Simulation summary

| Crystal | System | Method | Remark | pre-reactive complex energy relative to the separated reactants (free molecule and empty glass) [eV] |
|---|---|---|---|---|
| fluorosilicate glass (SiOF) with 7% F (modelled as Si36F8O68) | reaction Si-F + H2 → Si-H + HF of one molecule with one Si-F bond, at one 1.58 Å bond picked as typical, with the attacked Si bonded to F at 1.58, O at 1.60, O at 1.61 and O at 1.61 Å, and the leaving F to 1 Si | r2SCAN+rVV10 | not checked against measurements; the glass is a bond-switching model | -0.11 |
| a-SiCN:H (39 at.% H, Si₃₆N₂₂C₂₈H₅₄) | reaction Si-CH3 + HBr → Si-Br + CH4 of one molecule with one Si-CH3 bond, one bond selected for low ETS, r = 1.87 Å, θ(Si–C–X) = 111°/111°/112°, nearest neighbors of attacked Si: 1 N and 3 C, of leaving C: 3 H and 1 Si | rev-vdW-DF2 on r2SCAN+rVV10 geometries | not checked against measurements; the glass is a bond-switching model | -0.25 |